DFT results

## LiPd2ScTe2 (space group P-4m2, no. 115)
r²SCAN+rVV10 results
shear modulus: 31 GPa
Young's modulus: 83 GPa

## Er6MnAl5O18 (space group P-1, no. 2)
DFT (r2SCAN) results
shear modulus: 114 GPa
Young's modulus: 291 GPa

## Sr4AgO6 (space group C2/c, no. 15)
DFT (r2SCAN) results
net magnetization: 0.00 Bohr magnetons per atom

## Ga5AlSb5As (space group Pmm2)
hybrid DFT (HSE06) results
calculated smallest valence-to-conduction band separation at the same k-point: 0.95 eV
calculated energy gap including spin-orbit interaction: 0.68 eV

## Ca2WO5 (space group P2_1/c, no. 14)
DFT (r2SCAN) results
bulk modulus B_0: 123 GPa

## V6O11F (space group Amm2, no. 38)
DFT (r2SCAN) results
net magnetization: 0.39 Bohr magnetons per atom

## PaN (space group Fm-3m, no. 225)
DFT (r2SCAN) results
theoretical density: 13.46 g/cc
cohesive energy: 7.37 eV/atom
total DOS at the Fermi energy: 0.553 per eV per atom

## Cu4Mg4NiO9 (space group C2/m, no. 12)
a learned potential, on a structure that the potential relaxed and DFT didn't results
V_MLIP (MLIP-relaxed geometry, not DFT-relaxed): 9.44 Å³ per atom
MLFF formation energy E_form of the MLFF-optimised structure without DFT re-optimisation: -1.839 eV/atom
MLIP energy above competing phases (MLIP-relaxed structure, no DFT relaxation): 31 meV/atom